Computed values

## Al₃Li (space group Pm3̄m), defect pair of interstitial carbon and a lithium-site vacancy (Cᵢ–V(Li))
RPBE + defect scattering theory results
remark: not checked against measurements; probably only metastable against splitting into two defects
residual resistivity in the dilute limit: 10.3 μΩ cm per at.%

## gold dialuminide (space group Fm3̄m), O at a vacancy of Au near Au on Al's site
LAK + defect scattering theory results
remark: not checked against measurements; spin-orbit coupling would change it
residual resistivity in the dilute limit: 19.3 μΩ cm per at.%

## AuAl (space group P21/m), rearranged defect that replaces one Al with Cl, cell with β = 92°
r2SCAN + defect scattering theory results
remark: not checked against measurements; less reliable, as a host atom has left its site
residual resistivity in the dilute limit (averaged over directions): 29.8 μΩ cm per at.%
residual resistivity in the dilute limit (along a): 40.3 μΩ cm per at.%
residual resistivity in the dilute limit (along b): 32.1 μΩ cm per at.%
residual resistivity in the dilute limit (along c): 16.9 μΩ cm per at.%

## nickel disilicide (space group Fm3̄m), one added atom of silicon, kick-out configuration on an Ni site
RPBE + defect scattering theory results
remark: not checked against measurements; the real crystal may never be dilute in its defects; less reliable, as a host atom has left its site; another form may be the real one
residual resistivity in the dilute limit: 22.6 μΩ cm per at.%

## PtAl (space group P2₁3), rearranged defect that replaces one Al with N
PBEsol + defect scattering theory results
remark: not checked against measurements; only the initial slope, as a whole at.% may add far less; may not be converged with the cell's size; less reliable, as a host atom has left its site; spin-orbit coupling would change it
residual resistivity in the dilute limit: 192 μΩ cm per at.%

## Zr₄Al₃ (space group P6/mmm), defect pair of interstitial nitrogen and an aluminum-site vacancy (Nᵢ–V(Al))
r2SCAN + defect scattering theory results
remark: not checked against measurements
residual resistivity in the dilute limit (averaged over directions): 44.4 μΩ cm per at.%
residual resistivity in the dilute limit (along a): 60.0 μΩ cm per at.%
residual resistivity in the dilute limit (along c): 13.2 μΩ cm per at.%

## Al₂Lu (space group Fd3̄m), defect pair of interstitial nitrogen and a lutetium-site vacancy (Nᵢ–V(Lu))
LAK + defect scattering theory results
remark: not checked against measurements
residual resistivity in the dilute limit: 45.5 μΩ cm per at.%

## Al₂Ti (space group Cmmm), defect pair of interstitial oxygen and an aluminum-site vacancy (Oᵢ–V(Al)), Al vacancy at Wyckoff 2b, a < b
PBEsol + defect scattering theory results
remark: not checked against measurements
residual resistivity in the dilute limit (averaged over directions): 32.7 μΩ cm per at.%

## columbium (space group Im3̄m), defect pair of interstitial carbon and a niobium vacancy (Cᵢ–V(Nb))
r2SCAN + defect scattering theory results
residual resistivity in the dilute limit: 8.17 μΩ cm per at.%

## Al₅Mo (space group R3̄c), defect pair of interstitial nitrogen and an aluminum-site vacancy (Nᵢ–V(Al)), vacancy on the 12c Al site, in a hole beside the vacant site
PBEsol + defect scattering theory results
remark: not checked against measurements; probably only metastable against splitting into two defects
residual resistivity in the dilute limit (averaged over directions): 29.6 μΩ cm per at.%

## Al₃Ni (space group Pnma), defect pair of interstitial oxygen and an aluminum-site vacancy (Oᵢ–V(Al)), 4c-site Al vacancy
PBEsol + defect scattering theory results
remark: not checked against measurements
residual resistivity in the dilute limit (averaged over directions): 44.4 μΩ cm per at.%

## pentatitanium trisilicide (space group P6₃/mcm), C on Si's site near Si on Ti's site, in place of one Ti atom on the 4d site
RPBE + defect scattering theory results
remark: not checked against measurements; only the initial slope, as a whole at.% may add far less; probably only metastable against splitting into two defects
residual resistivity in the dilute limit (averaged over directions): 113 μΩ cm per at.%

## OsAl (space group Pm3̄m), rearranged defect that replaces one Al with N
PBEsol + defect scattering theory results
remark: not checked against measurements; may depend on the cell's size; spin-orbit coupling would change it; probably only metastable against splitting into two defects
residual resistivity in the dilute limit: 16.1 μΩ cm per at.%

## WSi2 (space group I4/mmm), off-center C on W's site
r2SCAN + defect scattering theory results
remark: not checked against measurements; only the initial slope, as a whole at.% may add far less
residual resistivity in the dilute limit (averaged over directions): 149 μΩ cm per at.%
residual resistivity in the dilute limit (along a): 167 μΩ cm per at.%
residual resistivity in the dilute limit (along c): 111 μΩ cm per at.%

## niobium disilicide (space group P6₂22), defect pair of interstitial carbon and a silicon-site vacancy (Cᵢ–V(Si))
RPBE + defect scattering theory results
remark: not checked against measurements
residual resistivity in the dilute limit (averaged over directions): 43.7 μΩ cm per at.%

## CuAl2 (space group I4/mcm), Cl at a vacancy of Al near Al on Cu's site
PBEsol + defect scattering theory results
remark: not checked against measurements
residual resistivity in the dilute limit (averaged over directions): 13.8 μΩ cm per at.%

## Al2La (space group Fd-3m), interstitial C next to a vacancy of Al
RPBE + defect scattering theory results
remark: not checked against measurements; probably only metastable against splitting into two defects
residual resistivity in the dilute limit: 45.6 μΩ cm per at.%

## Zr₃Al (space group Pm3̄m), defect pair of interstitial oxygen and a zirconium-site vacancy (Oᵢ–V(Zr))
r2SCAN + defect scattering theory results
remark: not checked against measurements
residual resistivity in the dilute limit: 45.8 μΩ cm per at.%

## rhodium monosilicide (space group Pnma), one added atom of phosphorus, kick-out configuration on an Si site
RPBE + defect scattering theory results
remark: not checked against measurements; only the initial slope, as a whole at.% may add far less; less reliable, as a host atom has left its site; may depend on the cell's size; probably only metastable against splitting into two defects; may not be converged with the cell's size
residual resistivity in the dilute limit (averaged over directions): 221 μΩ cm per at.%

## ZrSi2 (space group Cmcm), rearranged defect that replaces one Zr with B
LAK + defect scattering theory results
remark: not checked against measurements; less reliable, as a host atom has left its site
residual resistivity in the dilute limit (averaged over directions): 37.1 μΩ cm per at.%

## titanium disilicide (space group Fddd), defect pair of interstitial boron and a titanium-site vacancy (Bᵢ–V(Ti)), in a hole beside the vacant site, with a the shortest axis and c the longest
RPBE + defect scattering theory results
remark: not checked against measurements; another form has nearly the same energy
residual resistivity in the dilute limit (averaged over directions): 35.2 μΩ cm per at.%

## CoSi2 (space group Fm-3m), added Ga atom, having taken the site of one Co, which it pushed off
LAK + defect scattering theory results
remark: not checked against measurements; less reliable, as a host atom has left its site; probably only metastable against splitting into two defects
residual resistivity in the dilute limit: 14.8 μΩ cm per at.%

## Pd₂Al₃ (space group P3̄m1), interstitial nitrogen (Nᵢ), displacing one Pd atom from its lattice site
PBEsol + defect scattering theory results
remark: not checked against measurements; less reliable, as a host atom has left its site
residual resistivity in the dilute limit (averaged over directions): 32.8 μΩ cm per at.%

## titanium trialuminide (space group I4/mmm), defect pair of interstitial hydrogen and a titanium-site vacancy (Hᵢ–V(Ti)), tetragonal D0_22-ordered, space group I4/mmm (No. 139)
PBEsol + defect scattering theory results
remark: not checked against measurements
residual resistivity in the dilute limit (averaged over directions): 39.8 μΩ cm per at.%

## PdAl (space group P213), interstitial N next to a vacancy of Al
PBEsol + defect scattering theory results
remark: not checked against measurements; another form may be the real one
residual resistivity in the dilute limit: 56.7 μΩ cm per at.%